We ran PBEsol on Na2MgSnSe4 [I-4] (at 2 GPa) and found that its volume is 26 Å³ per atom.
We ran r²SCAN on Cd<sub>3</sub>S<sub>2</sub>Se [#15] and found that its volume is 21 Å³ per atom.
When InGa5P6 [P3m1] is calculated with GFN1-xTB (tight binding), the volume is 23 Å³ per atom.
When MoP<sub>2</sub> [#12] (ε<sub>biax</sub> = +3% in the (001) plane) is calculated with HISS, the volume is 15 Å³ per atom.
When In<sub>2</sub>Ga<sub>6</sub>Se<sub>7</sub>S [#156] (ε<sub>biax</sub> = -0.5% in the (0001) plane) is calculated with HSE06+D3(BJ), the volume is 24 Å³ per atom.
We ran LDA on Zn6S5Se [C2/m] and found that its volume is 16 Å³ per atom.
When Sr<sub>2</sub>NiCuSb<sub>2</sub> [#187] (ε<sub>biax</sub> = -1.2% in the (0001) plane) is calculated with MACE-MPA-0 (machine-learned potential), the volume is 26 Å³ per atom.
When ZrCoNiSi<sub>2</sub> [#119] (under uniaxial strain of -1% in the [001] direction) is calculated with r²SCAN, the volume is 14 Å³ per atom.